{"compound": "P–O scission by H3PO4(aq) in PO(OH)2-OSi(OH)3 (PSG cluster model)", "system": "3 further explicit waters, etchant at 1 mol/L, direct path with no adduct", "method": "ωB97M-V/C-PCM//B3LYP-D4", "remark": "this method missed its lab check", "Gibbs energy barrier at 25 °C (largest rise from the reactants or any minimum reached first) [kJ/mol]": 166.2, "log10 of the Eyring rate per bond in s⁻¹ (25 °C, 1 mol/L of etchant)": -16.3}
{"compound": "the aqueous cleavage of the Ge-H bond of GeH(GeH3)2-H (a cluster model of germanium) by NH3", "system": "3 further explicit waters, etchant at 1 mol/L, an alternative to the lowest path found, direct path with no adduct", "method": "r²SCAN-D4/SMD//B3LYP-D4", "remark": "this method missed its lab check; ωB97M-V's barriers for Ge and SiGe are far above those from measured etch rates", "Gibbs energy barrier at 25 °C (largest rise from the reactants or any minimum reached first) [kJ/mol]": 159.7}